DFT results

When TaNb2MoS8 in P-6m2, no. 187 (+4.5% strain applied along the [1-100] axis) is calculated with vdW-DF-cx, the density of states within about 0.4 eV of the Fermi level is 0.538 states/eV per atom.